Calculated properties

formula  system  functional  remark  adsorption energy (negative if bound) [eV]
Y(MeCp)3 adsorbed on α-cristobalite SiO2(101) with 4.9 single silanols per nm²  coverage 0.61 per nm², intact  RPBE-D3//r2SCAN+rVV10  the same calculation in r2SCAN+rVV10 missed its lab check  -1.17
W(NtBu)2(NMe2)2 adsorbed on bare Si(100), with buckled dimers (p(2×2))  coverage 0.42 per nm², intact  RPBE-D3//r2SCAN+rVV10  the same calculation in r2SCAN+rVV10 missed its lab check; the gap nearly closes, so it's sensitive to the cell and method  -3.30